Simulation summary

Al4As3 (R-3m, rhombohedral)
functional: LDA
remark: doubtful: it includes the strain energy of another functional's geometry
formation energy: -0.19 eV/atom

InAl2As3 (P3m1, trigonal)
functional: HSE06
computed minimum vertical band gap: 1.349 eV

BeZnO2 (P3m1, trigonal)
functional: PBE
cell parameter a: 2.971 Å
unit-cell edge length c: 5.013 Å
ρ: 4.609 g/cm^3
average nearest-neighbor distance: 1.733 Å

CoRu (Pm-3m, cubic), fixed CoFe cell
functional: PBEsol
density of electronic states g(E) within roughly 0.2 eV on either side of the Fermi level: 1.573 states/eV per atom
average Fermi velocity: 3.273 10⁵ m/s
spin polarization near the Fermi level: -53.44 %
max. atomic spin moment m_s: 1.125 μ_B